DFT results

- H_i in the interfacial region of Si4O5N2 on Si(001), depth of 0.0 Å in amorphous Si4O5N2 from interface 1, 1 Si neighbor(s) in charge state +1, 1 Si neighbor(s) in charge state -1: r²SCAN (remark: one site in one model; shallow levels aren't counted; includes a wider rearrangement of the stack; its rebonding leaves an atom further out short of a bond) equilibrium charge state at EF = E_VBM of Si 1 e, q(EF = EC), Si -1 e
- H_i in the interfacial region of SiO2 on Si(110), within amorphous SiO2, 4.4 Å off interface 1, attached to 1 O in charge state q = +1, to 1 Si in charge state q = -1: r²SCAN (remark: one site in one model; shallow levels aren't counted; its rebonding leaves an atom further out short of a bond; its depth differs with its charge) equilibrium charge state at EF = E_VBM of Si 1 e, q(EF = EC), Si -1 e